Calculated properties

## LiGaO₂ (110) surface (space group P4/mmm), 8.5 Å thin film
DFT (PBE) results
ionization potential (IP): 5.7 eV

## rock-salt LiBr (space group Fm3̄m), neutral Br monovacancy, 54-atom simulation cell
r²SCAN+D3(BJ) results
total magnetic moment per cell: 1 μ_B
largest on-site spin moment: 0.008 μ_B

## CdZnTe2 (space group P3m1), Al substituting for Cd (site 3 of 3), 1 in 9
DFT (PBEsol) results
substitution energy: 0.9 eV

## MgCuSb (space group I-4m2), neutral Cu-on-Sb antisite, under -1.5% of biaxial strain in the (001) plane, 24-atom cell, from the pure elements
DFT (PBE) results
remark: doubtful: it includes the strain energy of another functional's geometry
ΔE_f: 1.2 eV

## C54-TiSi₂ (001) surface, 10.6 Å thin film
DFT-LDA results
remark: doubtful: it includes the strain energy of another functional's geometry
specific surface energy: 2.3 J/m2

## Ta2NbC3 (space group Immm), (001) surface, 4.7 Å film
DFT (PBE) results
electronic density of states near the Fermi level (within about 0.2 eV): 0.703 states/eV per atom

## SiGe₇ (space group P4̄2m), ε_biaxial = -1.5%, strain plane (001)
GFN1-xTB (tight binding) results
calculated energy gap between occupied and unoccupied states: 0.046 eV

## In₂TeSe (space group R3m), sheet, 2L
r²SCAN+D3(BJ) results
remark: doubtful
E_vac − E_CBM: 4.6 eV

## InGa₅As₆ (010) surface (space group Cm), 12.2 Å thin film
DFT (PBEsol) results
E_vac − E_CBM: 4.1 eV

## Na2O (space group Fm-3m)
HSE06@PBE results
calculated widest gap in the density of states around E_F: 3.580 eV
calculated energy gap between occupied and unoccupied states: 3.580 eV

## BaCdSbF (100) surface (space group P4/nmm), 7.0 Å thin film
DFT (PBE) results
remark: doubtful
minimum distance between any two atoms: 2.566 angstrom

## MoSeTe (space group Cm), sheet, 2L
r2SCAN meta-GGA results
remark: doubtful
E_vac − E_CBM: 3.9 eV

## AlSb (space group F-43m), (110) surface, 8.7 Å film
DFT (PBE) results
calculated band gap: 0.8 eV
measured: bulk AlSb (F-43m): band gap 1.6 eV (300 K)

## MoO₂ (001) surface (space group Fd3̄m), 6.1 Å thin film
r2SCAN meta-GGA results
electronic density of states near the Fermi level (within about 0.2 eV): 0.349 states/eV per atom

## W₂S₃Se (space group P2/m), sheet, number of layers: 1
rev-vdW-DF2 results
remark: doubtful
E_vac − E_CBM: 4.1 eV

## cubic Na3SbSe4 (space group I-43m), (001) surface, 11.1 Å film
revPBE+D3(BJ) results
E_vac − E_CBM: 4.5 eV

## Hf₄SSe₆Te (space group Pm), Br-on-Se substitution (site 4 of 6), site fraction 1/12
PBE+D3(BJ) results
substitution energy: -0.2 eV

## Al₃GaAs₄ (space group P4̄3m)
GW (G0W0 from PBE) results
calculated band gap: 1.7 eV
measured: Ga0.25Al0.75As (alloy, F-43m): band gap 2.0 eV (300 K, indirect, Schottky barrier photoresponse)

## ScAg2 (space group I4/mmm), (110) surface, 5.0 Å film
DFT (PBE) results
electronic density of states near the Fermi level (within about 0.2 eV): 0.942 states/eV per atom

## TiSiC₂ (112̄0) surface (space group P6₃mc), 4.8 Å thin film
DFT (PBE) results
remark: doubtful: the gap is so narrow that the bands may be crossed or inverted
calculated direct gap E_g,dir: 0.143 eV

## W₄Ge₃Si₅ (space group Cm), Mo-on-W substitution (site 2 of 4), site fraction 1/12
DFT (PBEsol) results
electronic density of states near the Fermi level (within about 0.4 eV): 0.177 states/eV per atom

## Cd₃SeTe₂ (100) surface (space group Imm2), 4.5 Å thin film
WC results
E_vac − E_CBM: 3.3 eV

## TiWN₂ (space group Cm), neutral Ti monovacancy (site 1 of 2), 24-atom simulation cell
DFT (PBE) results
remark: doubtful
electronic density of states near the Fermi level (within about 0.4 eV): 0.250 states/eV per atom

## MgAg2 (space group Immm)
DFT-LDA results
electronic density of states near the Fermi level (within about 0.4 eV): 0.274 states/eV per atom

## gamma-CuI (110) surface, 18.9 Å thin film
optB86b-vdW+U results
remark: doubtful: it includes the strain energy of another functional's geometry
specific surface energy: 0.3 J/m2

## CsRb3Au7Sn2 (space group R3m)
DFT (PBEsol) results
atomic volume: 30 A^3/atom

## LaNiBN (space group P4/nmm), (001) surface, 22.1 Å film
r2SCAN meta-GGA results
electronic density of states near the Fermi level (within about 0.2 eV): 0.490 states/eV per atom

## FeCo, (110) film, ~10 Å thick, outermost Co replaced by Ru
WC results
net magnetic moment μ: 1.9 μB per atom

## InP, neutral P monovacancy, 32-atom simulation cell
r2SCAN meta-GGA results
calculated widest gap in the density of states around E_F: 1.046 eV
calculated energy gap between occupied and unoccupied states: 0.000 eV
measured: undoped InP (F-43m): band gap 1.35 eV (300 K)

## Mg2ZnO3 (space group P-3m1), neutral Mg vacancy, 24-atom cell
DFT-LDA results
calculated widest gap in the density of states around E_F: 2.604 eV
calculated energy gap between occupied and unoccupied states: 0.000 eV

## Cd₃ZnO₄ (010) surface (space group C2/m), 6.6 Å thin film
r2SCAN meta-GGA results
E_vac − E_CBM: 4.9 eV

## Sr₂Si (010) surface (space group Pnma), 10.2 Å thin film
DFT (PBE) results
ionization potential (IP): 2.6 eV